Computed values

AgGa$_{6}$Br$_{6}$Cl$_{5}$ [No. 1] by a fit to the RPA's screening (on r2SCAN's bands) => inverse range of the screening 1.15 Å⁻¹
HgZn$_{5}$O$_{6}$ [No. 157] by a fit to the RPA's screening (on r2SCAN's bands) => inverse range of the screening 1.34 Å⁻¹
ZnIn2GeN4 [Pna21] by a fit to the RPA's screening (on r2SCAN's bands) => inverse range of the screening 1.35 Å⁻¹
In2SeS [P3m1] by a fit to the RPA's screening (on r2SCAN's bands) => inverse range of the screening 1.11 Å⁻¹
Tl$_{3}$SrHgTa$_{3}$O$_{14}$ [No. 166] by a fit to the RPA's screening (on r2SCAN's bands) => inverse range of the screening 1.36 Å⁻¹
MgCd$_{2}$O$_{3}$ [No. 36] by a fit to the RPA's screening (on r2SCAN's bands) => inverse range of the screening 1.31 Å⁻¹
CuPN$_{2}$ [No. 122] by a fit to the RPA's screening (on r2SCAN's bands) => inverse range of the screening 1.50 Å⁻¹
MgCdTe$_{2}$ [No. 122] by a fit to the RPA's screening (on r2SCAN's bands) => inverse range of the screening 1.11 Å⁻¹
Ca$_{3}$GeO$_{5}$ [No. 130] by a fit to the RPA's screening (on r2SCAN's bands) => inverse range of the screening 1.38 Å⁻¹
B$_{6}$O$_{3}$N$_{4}$ [No. 176] by a fit to the RPA's screening (on r2SCAN's bands) => inverse range of the screening 1.40 Å⁻¹
monoclinic HgNa2GeO4 [Pc] by a fit to the RPA's screening (on r2SCAN's bands) => inverse range of the screening 1.26 Å⁻¹
Cu$_{3}$PSe$_{3}$S [No. 31] by a fit to the RPA's screening (on r2SCAN's bands) => inverse range of the screening 1.26 Å⁻¹
chalcopyrite CdGeAs2 [I-42d] by a fit to the RPA's screening (on r2SCAN's bands) => inverse range of the screening 1.17 Å⁻¹
CsAgZrSeS$_{2}$ [No. 11] by a fit to the RPA's screening (on r2SCAN's bands) => inverse range of the screening 1.23 Å⁻¹
LiSrCdAsS [No. 164] by a fit to the RPA's screening (on r2SCAN's bands) => inverse range of the screening 1.20 Å⁻¹
tetragonal CdInLiSe4Sr [I-4] by a fit to the RPA's screening (on r2SCAN's bands) => inverse range of the screening 1.18 Å⁻¹